1. Zn4BeSe3Te2 (space group Imm2, No. 44), under uniaxial strain of -0.5% in the [010] direction: r²SCAN static dielectric constant κ 10